DFT results

[GLLB-SC] trigonal NaAgCl2 (P-3m1, no. 164), ε_biax = -1.5% in the (0001) plane: electron effective mass m* = 0.47 m_e
[LDA] monoclinic Mg3Zn2Cd3Te8 (Pm, no. 6): electron effective mass m* = 0.10 m_e
[GGA-PBE] hexagonal Mg2Cl3Br (P-6m2, no. 187): electron effective mass m* = 0.37 m_e
[r²SCAN] tetragonal ScNbO4 (P-4m2, no. 115) (remark: doubtful): electron effective mass m* = 0.68 m_e
[LDA] tetragonal Li6O2ClBr (P4/mmm, no. 123), ε_biax = +2% in the (001) plane: electron effective mass m* = 0.41 m_e
[GGA-PBE] rhombohedral Li2SbNbO6 (R-3, no. 148), +2% axial strain in the [11-20] direction (remark: doubtful): electron effective mass m* = 0.68 m_e
[RPBE] tetragonal Rb3Na2Br5 (I4/mmm, no. 139), ε_biax = +4.5% in the (001) plane: electron effective mass m* = 0.43 m_e
[GGA-PBEsol] CSiO4 (C2221): electron effective mass m* = 0.57 m_e